Crystal  Symmetry  Case  Functional  Remark  Result
Cu2SnCl6  -  neutral Sn vacancy in a sheet, 36-atom cell  r2SCAN meta-GGA  -  height between the outermost atoms 3.112 Å; mean outward shift of the defect site's first shell of neighbours 0.137 Å; largest shift of a host atom 0.775 Å
In2Al3P2As3  Cm  neutral P vacancy (next to 2 Al and 2 In), 30-atom cell, from the pure elements  r2SCAN meta-GGA  doubtful  formation energy 3.6 eV
CsClF6  R-3  (11-20) surface, 7.9 Å film  DFT (PBEsol)  -  ionization potential 8.0 eV
ZrSn4S2Se8  Cm, #8  -  SevenNet-0+D3(BJ) (machine-learned potential)  without LO-TO splitting  highest zone-center phonon 251 cm-1